Calculated properties

| Crystal | Symmetry | System | Functional | Ionization potential [eV] |
|---|---|---|---|---|
| arsenolamprite (As) | - | atomically thin sheet, number of layers: 2 | r²SCAN+D3(BJ) | 4.62 |
| CdHgS5Zn3 | #160 | (11-20) facet, 5.9 Å thick | hybrid DFT (HSE06) | 6.53 |
| 6R-I2Pb | #166 | atomically thin sheet, number of layers: 4 | DFT-LDA | 6.45 |
| GeSi2 | #12 | (100) facet, film thickness: 17.7 Å, termination: H | DFT (PBE) | 4.53 |
| AlAs3GaIn | #44 | (010) facet, 10.3 Å thick | DFT (r2SCAN) | 5.21 |
| GeSc2Te4 | #119 | (100) facet, 8.7 Å thick | DFT (PBEsol) | 4.71 |
| ordered Hf0.5Zr0.5O2 | #59 | (100) facet, 3.6 Å thick | HSE06@PBE | 7.28 |
| ordered InP0.5Sb0.5 | #156 | (11-20) facet, 6.7 Å thick | DFT (PBE) | 5.00 |
| PbS2Sn | #166 | (11-20) facet, 8.4 Å thick | DFT (PBE) | 4.53 |
| Be3SSe2TeZn | #8 | (010) facet, 11.4 Å thick | r²SCAN+D4 | 6.10 |
| As3Ga2In2Sb | #8 | (010) facet, 8.5 Å thick | DFT (PBEsol) | 4.84 |
| B3 BeTe | - | (110) facet, 17.8 Å thick | DFT (PBEsol) | 5.20 |